## CuGaSSe [I2_12_12_1, no. 24]
DFT-r2SCAN results
highest zone-centre vibration of the computed cell: 333.2 cm⁻¹

## Ta2V3Al [R-3m, no. 166]
PET-OMat-S (machine-learned potential) results
highest zone-centre vibration of the computed cell: 455.1 cm⁻¹

## B-V2O5
DFT-PBEsol results
highest zone-centre vibration of the computed cell: 944.0 cm⁻¹

## MgCd5S6 [Cm, no. 8]
CHGNet 0.3.0 (machine-learned potential) results
highest zone-centre vibration of the computed cell: 278.8 cm⁻¹
energy of mixing from CdS and MgS in the F-43m structure: 4.042 meV/atom